DFT results

Task: estimate the r2SCAN + SOC result for electrons in Ag3P11 (Cm) (remark: The undoped crystal's own electrons and holes change the coefficient by 10 μV/K or more up to 10¹⁸ per cm³ at 900 K, and the second set's often at heavier doping and lower temperature too. Those values hang on the gap, and on giving electrons and holes the same relaxation time. r2SCAN usually makes a gap too narrow. HSE06 gives these bands a gap of 1.44 eV).
Answer: 300 K Seebeck coefficient when doped to 1e+18 carriers per cubic centimeter -561 uV/K, 300 K Seebeck coefficient when doped to 1e+19 carriers per cubic centimeter -364 uV/K, 300 K Seebeck coefficient when doped to 1e+20 carriers per cubic centimeter -181 uV/K and 300 K Seebeck coefficient when doped to 1e+21 carriers per cubic centimeter -49 uV/K

Task: estimate the r2SCAN+rVV10 result for SrCaSe2 (R-3m).
Answer: Sr phonon band center 121 cm⁻¹, Ca phonon band center 171 cm⁻¹ and Se phonon band center 127 cm⁻¹

Q: What does r2SCAN+U and HSE06 give for BaCo$_{2}$(PO$_{4}$)$_{2}$ (P2$_{1}$/c)?
A: The wavenumber of the highest-lying longitudinal polar phonon is 1157 cm⁻¹.

Q: What does HSE06 + SOC give for holes in AlF3 (Im-3) (remark: The holes are so heavy that they may hop rather than move in bands, which the calculation assumes)?
A: The 300 K Seebeck coefficient when doped to 1e+18 carriers per cubic centimeter is 818 uV/K, the 300 K Seebeck coefficient when doped to 1e+19 carriers per cubic centimeter is 620 uV/K, the 300 K Seebeck coefficient when doped to 1e+20 carriers per cubic centimeter is 422 uV/K and the 300 K Seebeck coefficient when doped to 1e+21 carriers per cubic centimeter is 229 uV/K.

Q: What does r2SCAN+U give for rhombohedral cuprous ferrite?
A: The rms vibrational amplitude of copper along a single axis at T = 298 K is 0.111 Å, the rms vibrational amplitude of iron along a single axis at T = 298 K is 0.074 Å and the rms vibrational amplitude of oxygen along a single axis at T = 298 K is 0.075 Å.

Task: estimate the r²SCAN result for brookite (titanium dioxide) (for T = 300 K).
Answer: cubic-to-harmonic force ratio in percent at classical thermal displacements 13, percentage share of four-phonon interactions in the scattering of heat-conducting phonons 6 and percent of lattice heat conduction due to interband phonon tunneling 18

Q: What does r2SCAN+U+rVV10 and HSE06 give for Co(NH$_{3}$)$_{2}$Cl$_{2}$ (C2/m)?
A: The frequency of the strongest IR mode is 1254 cm⁻¹, the integrated molar absorption coefficient of the strongest IR band is 572 km/mol, the infrared intensity sum is 2952 km/mol and the wavenumber of the highest-lying longitudinal polar phonon is 3524 cm⁻¹.

Q: What does r2SCAN+rVV10 and r2SCAN give for Sr2ScGaSe5 (Cmc21)?
A: The largest squared electromechanical coupling factor for thickness-shear vibration is 0.6 %, the largest effective transverse piezoelectric coefficient of a clamped film is 0.29 C/m² and the maximum energy harvesting figure of merit is 0.71 GPa.